compound, space group, case, theory, remark, DFT-RPBE adsorption energy of atomic oxygen minus that of OH [eV]
GaPd₃Ca₂, R3̄m, slab: large, RPBE, +0.11 eV and +0.12 eV on other faces, 0.54